DFT results

Hg3Zn in I4/mmm was studied in PBE+D4, where its electronic density of states near the Fermi level (within about 0.2 eV) equals 0.317 states/eV per atom and its relative energy E_rel (reference: Pm-3m structure) equals -2.38 meV per atom.
An atomically thin sheet of ReSeTe was studied in PBEsol, where its electronic density of states near the Fermi level (within about 0.2 eV) equals 0.293 states/eV per atom.
Within PBEsol, TiTaW2Mo4 in R-3m (+0.5% biaxial strain in the (0001) plane) is found to have an electronic density of states near the Fermi level (within about 0.2 eV) of 0.618 states/eV per atom, an E_strained − E_unstrained of 0.852 meV per atom and an average of the two in-plane principal stresses (tension taken as positive) of 1.848 GPa.
Within LDA, Fe (elemental iron) in Fm-3m (+1.6% biaxial strain in the (001) plane) (remark: doubtful) is found to have an electronic density of states near the Fermi level (within about 0.2 eV) of 1.613 states/eV per atom and an avg. Fermi velocity vF of 3.940 10⁵ m/s.
Zr3Ta3Sb4 in Amm2 was studied in PBE (remark: doubtful), where its electronic density of states near the Fermi level (within about 0.2 eV) equals 0.774 states/eV per atom.
WPt3 in I4/mmm (-2.25% biaxial strain in the (001) plane) was studied in LDA+SOC, where its electronic density of states near the Fermi level (within about 0.2 eV) equals 0.632 states/eV per atom and its avg. Fermi velocity vF equals 4.544 10⁵ m/s.
Ti3MoN2 in Imm2 was studied in r2SCAN, where its electronic density of states near the Fermi level (within about 0.2 eV) equals 0.650 states/eV per atom.
Ti3Te4 in C2/m (-0.5% biaxial strain in the (001) plane) was studied in PBE, where its electronic density of states near the Fermi level (within about 0.2 eV) equals 0.902 states/eV per atom, its E_strained − E_unstrained equals 0.460 meV per atom and its average of the two in-plane principal stresses (tension taken as positive) equals -0.603 GPa.
Within PBEsol, NbMoRuAu in F-43m (at 2 GPa) is found to have an electronic density of states near the Fermi level (within about 0.2 eV) of 1.547 states/eV per atom and an avg. Fermi velocity vF of 2.454 10⁵ m/s.
IrGe in Pnma (+0.5% biaxial strain in the (001) plane) was studied in PBEsol, where its electronic density of states near the Fermi level (within about 0.2 eV) equals 0.568 states/eV per atom, its E_strained − E_unstrained equals 0.558 meV per atom and its average of the two in-plane principal stresses (tension taken as positive) equals 1.411 GPa.
Within PBE, TiWSi4 in Amm2 (-3.6% biaxial strain in the (001) plane, other dimensions held) is found to have an electronic density of states near the Fermi level (within about 0.2 eV) of 0.564 states/eV per atom, an E_strained − E_unstrained of 46.44 meV per atom and an average of the two in-plane principal stresses (tension taken as positive) of -15.89 GPa.
Within AM05, Mo5As4 in I4/m is found to have an electronic density of states near the Fermi level (within about 0.2 eV) of 0.454 states/eV per atom.
Within PBE+D3(BJ), FeNbAs2Cl2 in P-6m2 (+1% biaxial strain in the (0001) plane) is found to have an electronic density of states near the Fermi level (within about 0.2 eV) of 0.575 states/eV per atom, a spin polarization near EF of 24.59 %, a largest atomic spin magnetic moment of 0.406 μB, an E_strained − E_unstrained of 1.211 meV per atom and an average of the two in-plane principal stresses (tension taken as positive) of 1.092 GPa.
LiLaAg2 in P4/mmm (-1.6% uniaxial strain along [110]) was studied in PW91, where its electronic density of states near the Fermi level (within about 0.2 eV) equals 0.675 states/eV per atom, its avg. Fermi velocity vF equals 5.166 10⁵ m/s, its E_strained − E_unstrained equals 0.594 meV per atom and its applied uniaxial stress (σ > 0 for tension) equals -0.430 GPa.
CuSnO2 in P4mm (at 2 GPa) was studied in LDA, where its electronic density of states near the Fermi level (within about 0.2 eV) equals 0.433 states/eV per atom and its avg. Fermi velocity vF equals 3.530 10⁵ m/s.
Fe2Au3Ni3 in Pmmm was studied in LDA, where its electronic density of states near the Fermi level (within about 0.2 eV) equals 1.289 states/eV per atom, its spin polarization near EF equals -75.67 % and its largest atomic spin magnetic moment equals 2.845 μB.
NiCoB in Fmmm was studied in LDA, where its electronic density of states near the Fermi level (within about 0.2 eV) equals 0.860 states/eV per atom, its spin polarization near EF equals -13.22 % and its largest atomic spin magnetic moment equals 0.526 μB.
ordered Cd0.8Zn0.2O in R-3m was studied in PBE (remark: doubtful), where its electronic density of states near the Fermi level (within about 0.2 eV) equals 0.027 states/eV per atom.
NbFeN2 in P-4m2 was studied in PBE (remark: doubtful), where its electronic density of states near the Fermi level (within about 0.2 eV) equals 0.869 states/eV per atom and its avg. Fermi velocity vF equals 2.457 10⁵ m/s.
Within PBEsol, ordered Zr0.5Ti0.5NiSi2 in Pm (+4.5% biaxial strain in the (010) plane) is found to have an electronic density of states near the Fermi level (within about 0.2 eV) of 0.364 states/eV per atom.
Within PBE, ordered BaZr0.5Ti0.5Se3 in Pmm2 (at 6 GPa) (remark: doubtful: the k-mesh, or the interpolation on it, may be too coarse) is found to have an electronic density of states near the Fermi level (within about 0.2 eV) of 0.126 states/eV per atom.
Within PBE+D3, SrAl2Si2 in P-3m1 (at 3 GPa) is found to have an electronic density of states near the Fermi level (within about 0.2 eV) of 0.122 states/eV per atom.
Within PBEsol, AsGa3N2Sb2 in Cm is found to have an electronic density of states near the Fermi level (within about 0.2 eV) of 0.209 states/eV per atom.
CsSi (cesium monosilicide) in Cmcm was studied in PBEsol, where its electronic density of states near the Fermi level (within about 0.2 eV) equals 0.622 states/eV per atom.
Ti2Pd3 in Cmcm was studied in r2SCAN, where its electronic density of states near the Fermi level (within about 0.2 eV) equals 0.679 states/eV per atom.
Within WC, rock-salt niobium mononitride (remark: doubtful) is found to have an electronic density of states near the Fermi level (within about 0.2 eV) of 0.431 states/eV per atom.
Within r2SCAN, MnZn in Pm-3m (remark: not the ground state) is found to have an electronic density of states near the Fermi level (within about 0.2 eV) of 0.484 states/eV per atom, an avg. Fermi velocity vF of 6.431 10⁵ m/s, a spin polarization near EF of -39.21 % and a largest atomic spin magnetic moment of 3.734 μB. Experimentally, Mn0.50Zn0.50 (alloy, β1, CsCl type, Pm-3m) has an ordered moment of 3.4 μB (for Mn, canted, total Mn moment, neutron diffraction).
CoCu in P6_3/mmc (+0.5% biaxial strain in the (0001) plane) was studied in PBEsol, where its electronic density of states near the Fermi level (within about 0.2 eV) equals 0.968 states/eV per atom, its avg. Fermi velocity vF equals 3.229 10⁵ m/s, its spin polarization near EF equals -64.00 %, its largest atomic spin magnetic moment equals 1.562 μB, its E_strained − E_unstrained equals 0.549 meV per atom and its average of the two in-plane principal stresses (tension taken as positive) equals 2.268 GPa.
Within PBEsol, Y2AlSi2 in Immm (+3% uniaxial strain along [010]) is found to have an electronic density of states near the Fermi level (within about 0.2 eV) of 0.492 states/eV per atom, an E_strained − E_unstrained of 4.082 meV per atom and an applied uniaxial stress (σ > 0 for tension) of 2.500 GPa.
Within LDA (VWN), Ge2Au2Te5 in P-3m1 (remark: doubtful) is found to have an electronic density of states near the Fermi level (within about 0.2 eV) of 0.435 states/eV per atom.
Within PBE, Zr4CN3 in Pm-3m is found to have an electronic density of states near the Fermi level (within about 0.2 eV) of 0.299 states/eV per atom.
GaInNAs in P3m1 was studied in r2SCAN, where its electronic density of states near the Fermi level (within about 0.2 eV) equals 0.085 states/eV per atom.